alpha-disodium disilicate / HSE06 / computed band gap 6.32 eV
NaAgPa$_2$N$_4$ (No. 164) / HSE06, of the electrons alone, at long wavelengths / birefringence 0.498 / index of refraction (n) 2.536
Sc$_3$Hf$_2$Ti$_2$Ge$_2$N$_{10}$ (No. 164) / r2SCAN+rVV10 / formation energy from the elements -1.63 eV/atom
gallium(III) arsenate (No. 14) / r2SCAN / E$_{hull}$ (compound itself excluded from the hull) 23 meV/atom
Ca$_3$Al$_2$Si$_3$S$_{12}$ (No. 230) / r2SCAN / D$_{calc}$ 2.64 g/cc / E$_{hull}$ (compound itself excluded from the hull) 76 meV/atom / E$_{coh}$ 4.49 eV/atom
In2GeS (I-42d), temperature: 300 / r2SCAN / largest principal value of the r2SCAN BTE lattice thermal conductivity tensor at 300 K 8.11 W/mK / lattice contribution to the thermal conductivity at 300 K (directional average, single isotope per element, r2SCAN + BTE) 8.10 W/mK / four-phonon contribution to the total scattering rate of heat-carrying phonons at 300 K (BTE, r2SCAN) 20.1 % / phonon mean free path at 50% cumulative lattice thermal conductivity at 300 K (BTE, r2SCAN) 115.8 nm / κ$_L$ along a at 300 K (BTE, r2SCAN) 8.11 W/mK / b-axis lattice thermal conductivity at 300 K from the Boltzmann transport equation with r2SCAN 8.11 W/mK
Ti$_4$Ge$_2$N$_7$ (No. 160) / r2SCAN / width of the photon-energy interval showing hyperbolic behaviour 0.00 eV / C* (CIE L*C*h) 1 / lightness L* 67 / CIE a* 1 / b* color value (+ yellow, − blue) 0.0 / lowest principal plasma energy 1.65 eV
half-Heusler TiNiGe (F-43m) / r2SCAN / D$_{calc}$ 6.71 g/cc / E$_{hull}$ (compound itself excluded from the hull) -140 meV/atom / E$_{coh}$ 5.15 eV/atom; vs lab value: TiNiGe (NiTiSi type, Pnma): density 7.11 g/cm³ (293 K, X-ray density, X-ray diffraction)
VFe4CoSi2 (R3m) / r2SCAN / net magnetic moment μ 0.00 μ_B/atom
Fe2Pd6Cu (Fmmm) / r2SCAN / computed band gap 0.00 eV
NaBi$_3$S$_4$ (No. 221) / a learned potential, on a structure that the potential relaxed and DFT didn't / MLIP-relaxed volume (no DFT relaxation) 24.20 Å³/atom / E$_f$ (MLIP energy and geometry, not DFT-relaxed) -0.467 eV/atom / energy relative to competing phases from a machine-learning potential, on a geometry optimized with the potential but not with DFT 50 meV/atom
Zn2Be11S12 (C2) / r2SCAN / D$_{calc}$ 2.69 g/cc / E$_{hull}$ (compound itself excluded from the hull) 45 meV/atom / E$_{coh}$ 4.32 eV/atom
marcasite ruthenium diphosphide / AMSET without the carriers' screening of phonons (r2SCAN's bands fitted to HSE06's, with spin-orbit coupling) / μ$_h$ (AMSET, 600 K) 163 cm²/Vs / maximum p-type power factor at 600 K from AMSET 69.2 μW/(cm K²) / Seebeck coefficient calculated with AMSET at 600 K and a hole concentration of 10¹⁹ cm⁻³ 375 μV K⁻¹ / figure of merit zT at 600 K and optimal hole doping, using an assumed value of κ$_l$ 1.85 / hole drift mobility along the second-best axis at T = 600 K from AMSET 150 cm²/Vs / inverse hole lifetime due to polar phonons in the impurity-free crystal at 600 K 30.4 per ps
SrZnOTe (No. 186) / r2SCAN / computed band gap 2.48 eV
Pd5AuGe (P4/mmm) / r2SCAN, intrinsic part, bands filled at 300 K / r2SCAN SHC 458 ħ/e S/cm / unconventional spin Hall conductivity (r²SCAN, spin polarisation along the spin flow) 2 ħ/e S/cm
K$_3$BiTe$_3$ (No. 198) / DD-r2SCANH with spin-orbit coupling / E$_g$^dir − E$_g$ (DD-r2SCANH) 0.08 eV
KLi$_2$Ba$_3$Ag$_2$Po$_2$Te$_6$ (No. 35) / r2SCAN+rVV10 / mean atomic volume 31.4 Å³/atom
Ta3W4B2 (Cmmm), (130) surface / r2SCAN / work function Φ 4.16 eV
(010)-oriented Na$_2$Cd$_3$GeTe$_3$Se$_3$ surface (No. 1) / r2SCAN / surface energy 0.19 J/m2
Al2Ge7Se (I-4m2) / HSE06 / computed min. direct gap 0.39 eV
Ba3Sr3Au4Al4O10 (R3) / r2SCAN / formation energy from the elements -2.55 eV/atom
MgIrH2 (P4/mmm), (111) surface / PBEsol / surface energy 1.07 J/m2
ZnBPO (R3m), temperature: 300, grain: 2 / r2SCAN / largest principal value of the r2SCAN BTE lattice thermal conductivity tensor at 300 K 29.76 W/mK / lattice contribution to the thermal conductivity at 300 K (directional average, single isotope per element, r2SCAN + BTE) 30.32 W/mK / four-phonon contribution to the total scattering rate of heat-carrying phonons at 300 K (BTE, r2SCAN) 5.8 % / phonon mean free path at 50% cumulative lattice thermal conductivity at 300 K (BTE, r2SCAN) 159.5 nm / κ$_L$ along a at 300 K (BTE, r2SCAN) 29.76 W/mK / b-axis lattice thermal conductivity at 300 K from the Boltzmann transport equation with r2SCAN 29.76 W/mK
Pt$_2$SnO$_6$ (No. 12) / HSE06 / mean atomic volume 13.3 Å³/atom
germanium(IV) oxide (No. 15) / r2SCAN / net magnetic moment μ 0.00 μ_B/atom
ordered GaSb$_{0.5}$As$_{0.5}$ (No. 33) / r2SCAN+rVV10 / formation energy from the elements -0.30 eV/atom
Zr2Mo2SiC3 (P63/mmc) / PBEsol / bulk modulus B$_0$ 251 GPa
CeV$_4$O$_{12}$ (No. 142) / r2SCAN / net magnetic moment μ 0.00 μ_B/atom
Li$_2$Cd$_3$Te$_4$ (No. 215) / DD-RSH-CAM with spin-orbit coupling / computed band gap 2.27 eV
Sr$_4$Zn$_4$Sn$_{18}$Ge (No. 217) / HSE06 / computed min. direct gap 0.34 eV
ordered YSn$_{0.5}$Si$_{0.5}$Te$_3$ (No. 36) / HSE06 / computed min. direct gap 1.65 eV
IrSn2 (Fm-3m) / r2SCAN / width of the photon-energy interval showing hyperbolic behaviour 0.00 eV / C* (CIE L*C*h) 6 / lightness L* 73 / CIE a* 2 / b* color value (+ yellow, − blue) 6 / lowest principal plasma energy 6.00 eV